Calculated properties

compound & space group & case & theory & remark & highest Γ-point phonon frequency [1/cm] \\
\hline
orthorhombic RuTi$_{5}$ & Cmmm, no. 65 & +2% uniaxial strain along [100] & CHGNet 0.3.0 (machine-learned potential) & doubtful: it relaxed to a cell whose proportions differ from the given one's by over 8%; without LO-TO splitting & 193 \\
rhombohedral BiZr$_{2}$NaTe$_{2}$ & R-3m, no. 166 & at 1.5 GPa & PET-OMAD-S (machine-learned potential) & doubtful: it relaxed to a cell whose proportions differ from the given one's by over 8%; without LO-TO splitting & 220 \\
D03 AlCu$_{3}$ & - & - & PET-OMAD-S (machine-learned potential) & without LO-TO splitting & 290 \\
hexagonal LiNa$_{2}$As & P6$_{3}$/mmc, no. 194 & - & PET-MAD-S 1.6+D3(BJ) (machine-learned potential) & without LO-TO splitting & 340 \\